3-fold coordinated fluorine defect in ZrO2 for Δμ(O) = −3 eV; VASP (PBEsol, Makov-Payne); vertical excitation energy of the first trapped electron to the conduction band edge: 0.000 eV; binding energy: 0.000 eV